Simulation summary

CoGeMg in #129 by r2SCAN → density 5.69 g/cm3, energy above the convex hull of competing phases -1 meV per atom, cohesive energy per atom 3.65 eV per atom, total DOS at the Fermi energy 0.41 per eV per atom
Lu3Pd4 in R-3 by r2SCAN+rVV10 → density 11.87 g/cm3, energy above the convex hull of competing phases -7 meV per atom, cohesive energy per atom 5.47 eV per atom, total DOS at the Fermi energy 0.36 per eV per atom
MoO$_{15}$TaTcW$_{2}$ in #4 by r2SCAN → density 5.68 g/cm3, energy above the convex hull of competing phases 19 meV per atom, cohesive energy per atom 6.10 eV per atom
Ni2V4MoO15 in C2/m by r2SCAN+U+rVV10 → density 4.43 g/cm3, energy above the convex hull of competing phases 23 meV per atom
K3Sc7Zr3S15 in Cm by PBEsol → density 3.22 g/cm3, energy above the convex hull of competing phases 38 meV per atom, total DOS at the Fermi energy 0.27 per eV per atom
Cr$_{7}$Ga$_{2}$Te$_{16}$ in #166 by r2SCAN+rVV10 → density 6.22 g/cm3, cohesive energy per atom 3.21 eV per atom, total DOS at the Fermi energy 0.214 per eV per atom
C$_{4}$In$_{3}$Nb$_{6}$ in #194 by r2SCAN → density 8.09 g/cm3, energy above the convex hull of competing phases 18 meV per atom, cohesive energy per atom 6.39 eV per atom, total DOS at the Fermi energy 0.35 per eV per atom
BaCs$_{2}$O$_{8}$Rb$_{2}$SrTh$_{2}$ in #12 by r2SCAN → density 6.26 g/cm3, energy above the convex hull of competing phases -2 meV per atom, cohesive energy per atom 5.35 eV per atom
copper(I) orthovanadate in #218 by r2SCAN → density 5.88 g/cm3, energy above the convex hull of competing phases 105 meV per atom, cohesive energy per atom 4.75 eV per atom
GeSbTa in #129 by r2SCAN → density 10.90 g/cm3, energy above the convex hull of competing phases 16 meV per atom, cohesive energy per atom 5.00 eV per atom, total DOS at the Fermi energy 0.29 per eV per atom
CuGaLaO$_{5}$Sr in #8 by r2SCAN → density 5.99 g/cm3, cohesive energy per atom 5.47 eV per atom
TaVO5 in P2/c by r2SCAN+U+rVV10 → density 6.71 g/cm3, energy above the convex hull of competing phases 33 meV per atom
CuMg4Zn4Be6AlTe16 in I-4 by r2SCAN → density 4.84 g/cm3, energy above the convex hull of competing phases 42 meV per atom, cohesive energy per atom 3.07 eV per atom
PtCu8 in P-1 by r2SCAN → density 10.86 g/cm3, energy above the convex hull of competing phases 13 meV per atom, cohesive energy per atom 4.16 eV per atom, total DOS at the Fermi energy 0.31 per eV per atom
SbSnY$_{2}$ in #166 by r2SCAN → density 5.79 g/cm3, energy above the convex hull of competing phases 115 meV per atom, cohesive energy per atom 4.52 eV per atom, total DOS at the Fermi energy 0.48 per eV per atom
GdHg$_{30}$LiS$_{24}$Se$_{8}$ in #8 by r2SCAN+rVV10 → density 7.52 g/cm3, energy above the convex hull of competing phases 61 meV per atom